Rb2CuAuBr6 [I4/mmm]; r²SCAN+rVV10; cell volume per atom: 30 Å³/atom
Na$_2$RaFeV$_2$O$_8$ [C2/m]; r²SCAN+U; mean Fe spin magnetic moment including the spin polarization it induces: 4 Bohr magnetons
K$_2$LiAsBr$_6$ [R$\bar{3}$]; r²SCAN+rVV10; E(VB) − E(VB−1): 0.38 eV
strontium closo-dodecaborate [P31c]; HSE; theoretical smallest direct gap: 7.16 eV; theoretical band gap including spin-orbit coupling: 7.11 eV